First-principles data

CaSb (space group R3m)
functional: PET-OMAD-S (machine-learned potential)
energy of formation: -0.85 eV/atom

Ta2WMoO11 (space group R3m), 2D sheet, 2L
functional: HISS
remark: doubtful
hole mass (harmonic mean over directions): 1.383 m_e

NiAu, (001)-cut slab, thickness ~14 Å, Pd replacing the outermost Au atoms
functional: PBEsol
net moment: 0.39 μB/atom

Ag2Au2GeSb3 (space group P4/mmm)
functional: r²SCAN
density of states within about 0.4 eV of the Fermi level: 0.465 states/eV per atom